Crystal & Symmetry & System & Method & Remark & Result \\
\hline
Sr5Ca2 & #12 & hafnium replacing calcium, site fraction 1/8 & r2SCAN+D3(BJ)-ATM & doubtful: it includes the strain energy of another functional's geometry & substitution energy 2.89 eV \\
HfV3C4 & #166 & (11-20) facet, thickness t = 7.5 Å & BLYP & - & DOS near EF (about ±0.2 eV) 0.477 states/eV per atom \\
Cs5H4Br & #12 & neutral cesium vacancy (next to 6 H), 30 atoms per supercell & DFT (PBEsol) & - & total magnetic moment per cell 1 μB; maximum site-projected spin moment 0.113 μB \\
sodium ozonide & #44 & (010) facet, thickness t = 8.1 Å & HSE03 & doubtful: it includes the strain energy of another functional's geometry & surface energy σ 0.53 J m⁻² \\
Ca5MgZn2 & #69 & neutral interstitial zinc, 32-atom cell, chemical potentials of the pure elements & DFT-LDA & doubtful: it includes the strain energy of another functional's geometry & defect formation energy -0.11 eV \\
MgLaCuP2 & #156 & - & hybrid DFT (HSE06) & - & ΔEf -1.06 eV per atom \\
Hf2Nb2CN2 & C2 & P substituting for C, 1 in 5 & OFR2 & - & DOS near EF (about ±0.4 eV) 0.426 states/eV per atom \\
nickel orthogermanate & #141 & silicon replacing germanium, site fraction 1/4 & DFT (r2SCAN) & - & total magnetic moment per cell 16 μB; maximum site-projected spin moment 1.660 μB \\